Calculated properties

Within r2SCAN+rVV10, trigonal SiO2(01-11) covered by monoclinic MgV2O6(001) is found to have a shortest distance across of 1.63 Å.
Within a dielectric-dependent hybrid+SOC, the LaScO3/PbSnO3 heterojunction, strained to LaScO3 (001) is found to have a hole barrier from the first layer into the second of -0.662 eV, a calculated first layer's gap of 6.168 eV and a calculated second layer's gap of 3.004 eV.
Au(111) on WO2(111) (tugarinovite structure) was studied in r2SCAN+rVV10, where its work of separation equals 1.39 J/m², its work of adhesion (at most twice the metal's surface energy) equals 1.39 J/m², its contact angle equals 82 degrees and its spacing equals 2.25 Å.
P-1 HfZrO4(001) on Fm-3m TaC(100) was studied in r2SCAN+rVV10 (remark: this method missed its lab check), where its electronic permittivity of the film along the normal equals 4.52.
a film of cubic Pb(110) on cubic CoO(100) was studied in r2SCAN+rVV10 with HSE06 band edges (remark: this method failed a lab check: a barrier's change between two metals on one substrate), where its electron barrier equals 2.04 eV and its hole barrier equals 1.57 eV.
Within r2SCAN+rVV10, P-3m1 Co2AlSi2(01-11) on I41/a BaWO4(001) (remark: this method failed a lab check: work of separation) is found to have a work of separation of 0.82 J/m².
Within r2SCAN+rVV10, monoclinic InNbO4(010) covered by orthorhombic ZnSiN2(010) is found to have a work of separation of 2.48 J/m², a shortest distance across of 1.68 Å and an interface dipole of 0.12 eV.
Within DFT-HSE06, Al-doped MoSi2(110)/Si(001) interface (Al on Si site) (sheet concentration of 1.12×10¹⁴ atoms/cm²) (remark: an idealized interface; the same calculation in r2SCAN failed its lab check) is found to have an electron barrier of 0.79 eV and a hole barrier of 0.36 eV.
Within DFT-r2SCAN, the interface between PbPt and amorphous HfSiO4 (remark: a learned potential made the glass; this method failed a lab check: effective work function on HfO₂) is found to have an effective work function of 4.384 eV.
the interface between crystalline Mo3TaN4 and amorphous HfO2 was studied in DFT-r2SCAN (remark: a learned potential made the glass; this method failed its lab check), where its effective work function equals 4.017 eV.
Within DFT-r2SCAN, MoNi4 on a GaN(000-1) substrate is found to have an interface energy of 2.14 J/m².
Within r2SCAN+rVV10, cubic CdSe(110) covered by cubic InP(110) is found to have a work of separation of 1.25 J/m², a shortest distance across of 2.53 Å and an interface dipole of -0.12 eV.